Simulation summary

Sr2As2O2Te3 [No. 12] was studied in HISS, where its theoretical band gap Eg equals 0.90 eV. Within DFT (LDA), AsNbO4 [No. 88] is found to have a theoretical band gap Eg of 1.66 eV.